crystal, space group, system, method, remark, result, measured
0.7-µm-thick AlIn3P4 layer doped at 1 × 10¹⁵ cm⁻³, -, -, DFT-PBEsol, -, formation energy with respect to the binary compounds 7.5 meV per atom, -
Pd2Zr, "I4/mmm, No. 139", -, DFT (r2SCAN), -, formation energy from the elements -0.79 eV per atom, -
"Al2O3: α-Al2O3 with 1 Cl and 1 N added, and 3 O removed, structure 4f1c10", -, -, DFT (r2SCAN), -, ΔE vs. initial structure -0.08 eV, -
double perovskite TaScBa2O6(210) slab, -, -, DFT (r2SCAN), -, E_surf 1.39 J m-2, -
Pd2HfIn, Fm-3m, (110) surface, RPBE, -, adsorption energy of atomic carbon at the GGA-RPBE level 1.96 eV; adsorption energy of atomic oxygen at the GGA-RPBE level -1.16 eV; DFT-RPBE ΔΔE_ads(C − O) 3.11 eV, -
cation-first InP-on-GaInAs2 heterojunction at a strain of +0%, -, -, HSE06 with PBE spin-orbit shift and PBE potential alignment, positive if it keeps its carrier in the second material, VBM offset 0.432 eV; ΔEc 0.403 eV, -
TlCuThSe3, Cmcm, (010) surface, "DD-RSH-CAM, with the vacuum from r²SCAN+rVV10", -, ionisation energy (DD-RSH-CAM) 5.00 eV; electron affinity (EA) from the DD-RSH-CAM hybrid functional 2.65 eV, -
TiS2O7, "P-3, No. 147", -, DFT (r2SCAN), -, V/N 13.3 A^3/atom, -
"ZrO2: monoclinic ZrO2 with 1 N and 3 H added, and 2 O removed, in charge state +2, structure fb589f", -, -, our DFT code (PBEsol), -, ΔE vs. initial structure -4.30 eV, -
KSiHS, "C2/m, No. 12", -, r²SCAN+rVV10, -, V/N 20.3 A^3/atom, -
Co5MnGe2(100) slab, "P4/mmm, No. 123", -, RPBE, -, adsorption energy of atomic hydrogen at the GGA-RPBE level -0.64 eV; adsorption energy of atomic nitrogen at the GGA-RPBE level -0.68 eV; DFT-RPBE ΔΔE_ads(H − N) 0.04 eV, -
"Si, doped with 10^19.4 cm⁻³ B, grown at 1200 °C", -, -, VASP (PBEsol with hybrid band edges), -, log10 of the hole concentration in cm⁻³ 19.40; acceptor ionization energy 0.0274 eV; log₁₀(solubility/cm⁻³) 19.95; dopant chemical potential relative to saturation -0.278 eV, -
"1.4 µm of GaIn3P4, doped to 3e16 cm⁻³", -, -, VASP (PBE), -, breakdown voltage (BV) 42.5 V; tunneling current density at breakdown (log10) 0.669 A/cm²; threshold energy for electron-initiated impact ionization 2.72 eV; electron drift speed at breakdown 0.576 10⁷ cm/s; electric field at αp = 10⁴ cm⁻¹ 0.387 MV/cm, -
Th2Ge2As, I4/mmm, (001) surface, r²SCAN+rVV10, -, E_surf 0.95 J m-2, -
AuPt2Mg(103) slab, "P4/nmm, No. 129", -, DFT (r2SCAN), -, WF 4.81 eV, -
Rh3YB2(10-11) slab, "P6/mmm, No. 191", -, DFT (r2SCAN), -, E_surf 1.89 J m-2, -
Tc2MoHf, "Fm-3m, No. 225", -, r²SCAN+rVV10, -, V/N 15.8 A^3/atom, -
"4H-SiC sample with 10^18.3 aluminum impurity atoms per cubic centimeter, grown at an anion share of 1 and a temperature of 1800 °C", -, -, HSE06 defect energies in mass action, -, log10 of the hole concentration in cm⁻³ 17.26; log10 of the compensating charge density in cm⁻³ 12.8; dopant chemical potential relative to saturation -1.15 eV, -
Ta2GaC MAX phase, P63/mmc, -, DFT (r2SCAN), -, net magnetization 0.00 μB per atom, -
KB3Cl3, "R-3, No. 148", -, a fit to the RPA's screening (on r²SCAN's bands), -, inverse screening length 1.24 Å⁻¹, -
ThCuAsO, P4/nmm, -, DFT (r2SCAN), -, formation energy from the elements -2.11 eV per atom, -
Al2TeSe(001) slab, "P21/m, No. 11", -, "HSE06, with the vacuum from r²SCAN+rVV10", -, IP_HSE06 5.43 eV; electron affinity χ calculated with HSE06 3.53 eV, -
orthorhombic perovskite strontium hafnate, "Pnma, No. 62", -, DFT (r2SCAN), -, mass density 7.64 g/cc; signed distance to the hull of all other phases (positive above) -49 meV per atom; cohesive energy of the solid 6.99 eV per atom, density = 7.6 g/cm³ (orthorhombic perovskite)
ZrY2Sb2, "I4/mmm, No. 139", -, r²SCAN+rVV10, -, net magnetization 0.00 μB per atom, -